Simulation summary

single substitutional Pt impurity in the surface plane of Al(111) / BEEF-vdW on rescaled rev-vdW-DF2 geometries (remark: the same calculation in rev-vdW-DF2 missed its lab check on pure metals; reference state: run without spin, though it may be magnetic) / E_seg (vs. equivalent site 4.7 Å deep, negative when this site is preferred): -0.04 eV
diamond cubic Si in Fd-3m, C on Si's site next to Sb on Si's site, charge 0, spin 1/2, about C3v symmetry, nucleus: Si with 4 Si at 2.35 to 2.37 Å, 3.49 Å from the atom with the most spin, mean of 3 alike / HSE (remark: the isotropic part lacks core polarization) / ²⁹Si principal hyperfine coupling constant (smallest in magnitude): -11.2 MHz / median-magnitude eigenvalue of A(²⁹Si): -12.0 MHz / largest-magnitude principal value of the ²⁹Si hyperfine tensor: -14.1 MHz
InP in F-43m, in compression along [110], other stresses relaxed / r²SCAN (remark: past the first instability in r2SCAN) / length of the most stretched In–P bond at 14% compressive strain: 2.530 Å / length of the most stretched In–P bond at 16% compressive strain: 2.525 Å / length of the most stretched In–P bond at 18% compressive strain: 2.522 Å / length of the most stretched In–P bond at 19% compressive strain: 2.524 Å / length of the most stretched In–P bond at 20% compressive strain: 2.529 Å / length of the most stretched In–P bond at 20.5% compressive strain: 2.531 Å
MoOCl₄/t-MoSi₂(112) (Si-terminated) / rev-vdW-DF2 (remark: the surface itself rearranges) / change in zero-point energy upon adsorption: 0.01 eV / q_ads (Bader): -1.49 e / adsorbate-induced work function change, one adsorbate per 1.24 nm²: 0.84 eV / top harmonic vibrational frequency of the adsorbed species: 923 cm^-1
the reaction CCHCHC* → CHCHC* + C* on Al-terminated θ-CuAl2(001) / harmonic transition-state theory on RPBE//rev-vdW-DF2 / log10 of the forward rate coefficient in s⁻¹ at 200 °C: 0.9 / log10 of the forward rate coefficient in s⁻¹ at 300 °C: 3.1 / log10 of the forward rate coefficient in s⁻¹ at 400 °C: 4.6 / log10 of the site-normalized backward rate constant in s⁻¹ at unit coverages, 300 °C: 3.3
an isolated pair of neutral Mg and Tl atoms, lowest electronic state found, classical scattering by the repulsive part of the potential, by centre-of-mass energy / scalar-relativistic r2SCAN (remark: not checked against measurements) / transport cross section at 100 eV: 4.07 Å² / transport cross section at 300 eV: 2.48 Å² / transport cross section at 1000 eV: 1.26 Å² / transport cross section at 3000 eV: 0.630 Å²
SiF₃CH₃(a) → CH₃(a) + SiF₃(a), NiSi(111), Ni/Si termination / harmonic transition-state theory on RPBE//rev-vdW-DF2 (remark: the reactant is unbound in this method, so this means little) / log10 of the forward rate coefficient in s⁻¹ at 200 °C: -8.3 / log10 of the forward rate coefficient in s⁻¹ at 300 °C: -4.8 / log10 of the forward rate coefficient in s⁻¹ at 400 °C: -2.4
amorphous In-Ga-Zn oxide (In:Ga:Zn = 1:3:2), O atom (bonded to 2 Ga and 1 Zn; 2.64 Å from the defect) at interstitial H (charge +1; as a hydroxyl; nearest metals Zn at 2.4 Å, Zn at 2.5 Å, Ga at 2.6 Å, Zn at 2.7 Å and In at 2.7 Å) / r²SCAN (remark: not checked against measurements; a learned potential made the glass; without the cell's charged background, about 0.2 eV higher per unit of positive charge; with the core hole its sign may differ) / initial-state oxygen 1s core-electron binding energy minus its mean value in the film without defects: -0.07 eV / ΔE_B(O 1s, initial state) with respect to the same site in the defect-free cell: 0.20 eV
Al(N(CH₃)₂)2Br/Al₃Ti(110) (Al-terminated) / RPBE//rev-vdW-DF2 (remark: the same calculation in rev-vdW-DF2 missed its lab check) / E_ad (negative = bound): -1.32 eV / formation energy E_f with respect to solid aluminum and gaseous HBr, CH₄, NH₃ and H₂: 1.88 eV
a-HfO₂ (6.7 OH/nm²), reaction O-H* + TiCl4 → O-TiCl3* + HCl, 1.19 nm² cell / ωB97M-V//r2SCAN+rVV10 (remark: r2SCAN+rVV10 missed its lab check on barriers; includes a surface proton's move; one patch of a glass that a learned potential made; the adsorbed molecule has a nearly broken bond) / activation barrier from the adsorbed state: 0.99 eV
reaction Ru(C2H5)Cp(CO)2* → Ru(cyclo[CCHCHCHCH])(C2H5)(CO)2* + H* on Ru(0001) precovered with 10.1 O per nm², 1.59 nm² cell / r2SCAN+rVV10//rev-vdW-DF2 (remark: the same calculation in rev-vdW-DF2 missed its lab check on clean surfaces' barriers) / energy barrier for the surface reaction from the adsorbed initial state: 1.37 eV
Cl + La system (two neutral atoms in free space), lowest electronic state found, classical scattering by the repulsive part of the potential, Cl striking La at rest, by laboratory energy / scalar-relativistic r2SCAN (remark: not checked against measurements) / stopping cross section due to elastic nuclear collisions at 126 eV: 192 eV Å² / stopping cross section due to elastic nuclear collisions at 377 eV: 345 eV Å² / stopping cross section due to elastic nuclear collisions at 1255 eV: 566 eV Å² / stopping cross section due to elastic nuclear collisions at 3766 eV: 829 eV Å²
the gas-phase dissociation HBr⁺ → Br + H⁺ / ωB97M-V//ωB97X-D3(BJ) (remark: not checked against measurements) / 0 K dissociation energy: 5.61 eV
wurtzite Al0.75Sc0.25N with Lu on 2.08% of the cation sites, stress-free, one quasi-random Al35Sc12LuN48 cell / GGA-PBEsol / ε_⊥(0) relative to c at fixed strain: 9.69 / c-axis static dielectric constant, strain-clamped: 12.96
polar o-Hf₀.₅Zr₀.₅O₂ with 6.25% of the cations replaced by Sc and 1.56% of the O sites left vacant as compensation, (001) film at 0% biaxial strain, one quasi-random Hf15Zr15Sc2O63 cell, uniform polarization reversal through the tetragonal structure / DFT-LDA (remark: not checked against measurements) / barrier height for polarization switching: 44.4 meV per formula unit / E_reversed − E_initial (dopants fixed in place): 5.7 meV per formula unit / ½ΔP on switching, c-axis component: 52.6 μC/cm2
alpha-quartz SiO₂, Cu_Si center, charge 0, spin 3/2, about C2 symmetry, nucleus: Cu with 4 O at 1.78 to 1.79 Å, part of the defect and with the most spin / PBEsol on HSE06 geometries / ∫(ρ↑ − ρ↓) dV over the atom's Voronoi cell: 1.084 electrons